Calculated properties

A nanosheet of CdI2-type hafnium(IV) selenide (thickness of 3 layers) was studied in PET-OMat-S+D3(BJ) (machine-learned potential), where its cleavage energy equals 0.44 J m-2.
The (100) surface plane of ordered Hf0.5Zr0.5O2 (Pmmn, No. 59) (5.4 Å thick film) was studied in rev-vdW-DF2, where its electron affinity (EA) equals 2.49 eV.
Within LAK, a nanosheet of CdPSe3 (R-3, No. 148) (thickness of 2 layers) is found to have an IP of 6.08 eV.
Neutral Cd on the Te site (Cd_Te) in PbCdTe2 (R-3m, No. 166) (28-atom supercell) was studied in PBEsol, where its DOS within ~0.4 eV of E_F equals 0.250 states/eV per atom.
Within MACE-MPA-0 (machine-learned potential), a neutral Be-on-P antisite in K4BePAs (R3m) (28-atom cell, from the pure elements) is found to have a formation energy E_f of 4.18 eV.
The (100) surface of Al5P2As3 (I-4m2) (7.9 Å film) was studied in PBEsol, where its computed energy gap equals 1.06 eV.
Within optB86b-vdW, the (100) surface plane of ThCoSi3 (I4mm, No. 107) (12.4 Å thick film) is found to have an E_vac − E_F of 4.08 eV.
PdPtHgTe3 (C2/m) was studied in optB88-vdW, where its DOS within ~0.4 eV of E_F equals 0.305 states/eV per atom and its enthalpy of mixing ΔH_mix from the P-3m1 end members Pt2HgTe3 and Pd2HgTe3 equals 3.146 meV atom⁻¹.
The (100) surface of SrSnP (P4/nmm) (8.6 Å film) was studied in r²SCAN, where its E_vac − E_F equals 3.39 eV.
Within LDA, the (001) surface plane of diamond cubic elemental tin (H-passivated thin film, t = 14.9 Å) is found to have a computed smallest direct gap of 0.208 eV. Experiment gives bulk Sn (α, Fd-3m) a band gap of 0.0 eV (300 K).
Within rev-vdW-DF2, a substitutional Sb impurity at the Si site (Sb_Si) in YRu2Si2 (I4/mmm, No. 139) (site fraction 1/10) is found to have a DOS within ~0.4 eV of E_F of 0.485 states/eV per atom.
A nanosheet of beryllium dichloride (P-3m1, No. 164) (thickness 1 layer) was studied in HSE06, where its computed smallest direct gap equals 7.784 eV.